Compound	Space group	Functional	Mixing energy relative to Ta2B and Ta2P in the I4/mcm structure [meV per atom]
tetragonal Ta4BP	I422, tetragonal	RPA@r2SCAN	-19.77